Calculated properties

crystal	space group	case	functional	remark	result
Pd$_8$GaTe$_2$	P$\bar{1}$, triclinic	(1 0 0)-oriented surface, 8.1 Å film	HSE06	-	density of states within about 0.2 eV of the Fermi level 0.339 states/eV per atom
Ti2TaSi2	P4/mbm	-	MS1	-	density of states within about 0.2 eV of the Fermi level 0.431 states/eV per atom
Hf$_2$In$_5$	P4/mbm, tetragonal	(1 0 0)-oriented surface, 10.2 Å film	TASK	-	density of states within about 0.2 eV of the Fermi level 0.586 states/eV per atom
CuGe	P6$_3$/mmc, hexagonal	(10$\bar{1}$0)-oriented surface, 13.1 Å film	HSEsol+SOC	-	density of states within about 0.2 eV of the Fermi level 0.359 states/eV per atom
TiNbGe	P$\bar{6}$2m, hexagonal	(10$\bar{1}$0)-oriented surface, 17.8 Å film	r²SCAN+SOC	-	density of states within about 0.2 eV of the Fermi level 0.594 states/eV per atom
Li$_2$NiIn	F$\bar{4}$3m, cubic	-	PBEsol	-	density of states within about 0.2 eV of the Fermi level 0.462 states/eV per atom; mean Fermi velocity 6.813 10⁵ m/s
Ti$_2$Ni	I4/mcm, tetragonal	(1 0 0)-oriented surface, 11.9 Å film	r2SCAN	-	density of states within about 0.2 eV of the Fermi level 1.457 states/eV per atom
Ni$_3$P	Cmcm, orthorhombic	(0 0 1)-oriented surface, 13.1 Å film	LDA	-	density of states within about 0.2 eV of the Fermi level 0.607 states/eV per atom
PtCu	I4$_1$/amd, tetragonal	(0 0 1)-oriented surface, 20.9 Å film	r2SCAN	-	density of states within about 0.2 eV of the Fermi level 0.926 states/eV per atom
CoPtNi$_3$	I4mm, tetragonal	(1 1 0)-oriented surface, 5.5 Å film	HSE06	-	density of states within about 0.2 eV of the Fermi level 0.282 states/eV per atom; spin polarisation near the Fermi level -13.93 %; largest spin moment on one atom 2.340 μB
Rh$_3$Pt	I4/mmm, tetragonal	-	r2SCAN	-	density of states within about 0.2 eV of the Fermi level 1.430 states/eV per atom; mean Fermi velocity 4.386 10⁵ m/s
LaPtAuSi$_2$	-	(100) surface slab, about 11 Å thick (on the ordered crystal's own axes), with Cu for the outermost Au	PBEsol	-	density of states within about 0.2 eV of the Fermi level 0.523 states/eV per atom
NiCu$_2$	P$\bar{3}$m1, trigonal	-	PBEsol	-	density of states within about 0.2 eV of the Fermi level 0.590 states/eV per atom; mean Fermi velocity 4.778 10⁵ m/s
ScGe$_3$	Cmcm, orthorhombic	-	r²SCAN+SOC	-	density of states within about 0.2 eV of the Fermi level 0.321 states/eV per atom
Ti$_3$Ru$_4$Al	I4/mmm, tetragonal	(1 0 0)-oriented surface, 10.7 Å film	SOGGA	-	density of states within about 0.2 eV of the Fermi level 0.614 states/eV per atom
La$_3$Cu	Pnma, orthorhombic	(1 0 0)-oriented surface, 7.0 Å film	BEEF-vdW	-	density of states within about 0.2 eV of the Fermi level 1.528 states/eV per atom
Ti$_2$Ge	I4/mmm, tetragonal	(0 0 1)-oriented surface, 21.4 Å film	PBEsol	-	density of states within about 0.2 eV of the Fermi level 1.083 states/eV per atom
Co$_4$AgAl$_5$	P4/mmm, tetragonal	-	HSE06	-	density of states within about 0.2 eV of the Fermi level 0.293 states/eV per atom
VIr$_2$Zn	P4/mmm, tetragonal	(1 1 0)-oriented surface, 7.9 Å film	r2SCAN	-	density of states within about 0.2 eV of the Fermi level 0.768 states/eV per atom
BaSrZnAl	R3m	(11-20) surface, 8.9 Å film	PBEsol	-	density of states within about 0.2 eV of the Fermi level 1.203 states/eV per atom
Mg$_4$AgIn$_5$	-	(110) surface slab, about 9 Å thick, with Ga for the outermost In	HSE06	-	density of states within about 0.2 eV of the Fermi level 0.467 states/eV per atom
RhPt3	R-3m	(11-20) surface, 4.1 Å film	vdW-DF-cx	-	density of states within about 0.2 eV of the Fermi level 2.517 states/eV per atom
YbAuIn$_2$	Cmcm, orthorhombic	(0 0 1)-oriented surface, 11.3 Å film	r2SCAN	doubtful	density of states within about 0.2 eV of the Fermi level 0.550 states/eV per atom
Sc2IrO6	P42/mnm	(001) surface, 18.7 Å film	r2SCAN	-	density of states within about 0.2 eV of the Fermi level 0.693 states/eV per atom